Calculated properties

## Rh$_{6}$CoCuGa$_{8}$ (space group I4/mmm)
PBEsol results
atomic volume: 13.2 Å^3/atom

## HfSiO4 (space group P-4m2)
MS2 results
calculated band-gap energy: 2.83 eV
measured: HfSiO4 (amorphous): band gap = 6.0 eV

## Be$_{2}$CuAlTe$_{4}$ (space group I$\bar{4}$2m)
r2SCAN results
θ$_{D}$ from the mean sound velocity: 288.9 K

## Ni$_{2}$RhAl$_{5}$ (space group Imm2)
SevenNet-l3i5 (machine-learned potential) results
atomic volume: 13.4 Å^3/atom

## ordered Mo$_{0.5}$W$_{0.5}$N$_{2}$ (space group P$\bar{6}$m2), ε$_{biax}$ = +3% in the (11$\bar{2}$0) plane
HSE06 results
calculated lowest direct band-gap energy E$_{dir}$: 1.454 eV
directional harmonic mean hole mass ⟨1/m$_{h}$*⟩⁻¹: 0.379 m_e
E$_{strain}$: 45.80 meV per atom
avg. in-plane stress (+ = tension): 25.50 GPa

## C14H14N4O4 (space group P-1), at 2 GPa
HSEsol results
calculated lowest direct band-gap energy E$_{dir}$: 3.068 eV

## Cu$_{2}$GaFeO$_{4}$ (space group P$\bar{6}$m2)
MACE-MPA-0 (machine-learned potential) results
atomic volume: 11.7 Å^3/atom

## CoAuAgIn (space group I$\bar{4}$m2), at 3 GPa
PBEsol results
atomic volume: 15.7 Å^3/atom